initial TS of Si-N bond breaking in Si(NH2)2F-NHSiH3 (silicon nitride cluster model) by HF2⁻ in the presence of NH4⁺ in aqueous solution, 3 further explicit waters, etchant at 1 mol/L, its parts already together, associative path; at this point: Si-F forms
functional: ωB97M-V/SMD//B3LYP-D4
Wiberg bond index of the forming Si–F bond: 0.12